Calculations on Ba2Sb2Te5 in P21/c with r²SCAN yield a B0 of 19 GPa.
With r2SCAN+rVV10, we obtain for CdMoTe2 in R-3c an E_form of -0.19 eV per atom.
Calculations on LaAgSb2O5 in Pc with r2SCAN+rVV10 yield a net spin moment of 0.00 μB/atom.
Calculations on LaTm4OsTe4 in Cm with r2SCAN+rVV10 yield an E_form of -1.29 eV per atom.
With r²SCAN, we obtain for YSc3O6 in P21/m a ρ_calc of 4.61 g cm⁻³, an E_hull (compound itself excluded from the hull) of 42 meV atom⁻¹ and a cohesive energy of 7.15 eV per atom.
Calculations on alpha-arsenic telluride in C2/m with HSE06 yield an E_form of 0.01 eV per atom. When it is measured, the formation enthalpy is -37.656 kJ/mol (298.15 K).
With r²SCAN, we obtain for Tl5PbSi3 in R3m a ρ_calc of 8.22 g cm⁻³, an E_hull (compound itself excluded from the hull) of 324 meV atom⁻¹, a cohesive energy of 2.71 eV per atom and a density of states at the Fermi energy of 0.31 per eV per atom.
Calculations on V6Fe12Ga5Ge in Pmmm with r²SCAN yield an E_form of -0.16 eV per atom.